GaReI6 in #11
functional: r2SCAN+rVV10
volume per atom: 43 Å3/atom

Ac4NiMn3O12 in #128
functional: r2SCAN+U
calculated band gap: 0.0 eV

FeGa2Sn in #56
functional: r²SCAN
formation enthalpy: 0.0 eV atom⁻¹

NiIr2Cu in #99
functional: r²SCAN
formation enthalpy: 0.1 eV atom⁻¹